{"compound": "reactant complex of the gas-phase ligand exchange Co(tmeda)Cl2 + Zn(C2H5)2 → Co(tmeda)(C2H5)Cl + Zn(C2H5)Cl", "system": "quartet; tmeda: tetramethylethylenediamine", "method": "ωB97X-D3(BJ)", "interatomic distance R(Co-Cl) for the bond cleaved during the reaction [Å]": 2.22, "Mayer bond order of the Co–Cl bond broken in the reaction": 0.80, "interatomic distance R(Zn-C) for the bond cleaved during the reaction [Å]": 1.98, "Mayer bond order of the Zn–C bond broken in the reaction": 0.91, "Co-C bond distance (bond that forms during the reaction) [Å]": 3.42, "Mayer bond order of the Co–C bond formed in the reaction": 0.04}